Computed values

Compound	Symmetry	Functional	Remark	B/G ratio	Longitudinal sound velocity v$_{L}$ [km s⁻¹]	Shear sound velocity [km s⁻¹]	v$_{m}$ [km s⁻¹]	Characteristic Debye temperature Θ [K]	Theoretical minimum κ$_{L}$ [W m⁻¹ K⁻¹]
Ba$_{2}$ZnP$_{2}$	Cmc2$_{1}$, no. 36	r²SCAN+rVV10	-	1.75	3.94	2.24	2.49	240	0.49
antiperovskite Mn3SnN	Pm-3m	DFT (r2SCAN)	metallic, and in good metals electrons carry most of the heat	1.52	4.84	2.86	3.17	395	1.0
SiCH2Cl3	P21/c	r²SCAN+rVV10	-	1.56	3.02	1.78	1.97	221	0.52
YZn$_{6}$Ga$_{6}$	Immm, no. 71	DFT (r2SCAN)	metallic, and in good metals electrons carry most of the heat	5.05	3.76	1.49	1.69	197	0.57
SrCaMnGaO5	C2	r²SCAN+U	-	2.05	6.74	3.67	4.09	521	1.4
Ca2CdO2Cl2	C2/m	DFT (r2SCAN)	-	2.37	4.92	2.56	2.86	314	0.76
Nd₂US₅	Pnma, orthorhombic	DFT (r2SCAN)	-	1.86	4.61	2.58	2.87	301	0.67
PdTi3Se6	R-3	DFT (r2SCAN)	metallic, and in good metals electrons carry most of the heat	1.94	4.18	2.31	2.57	279	0.65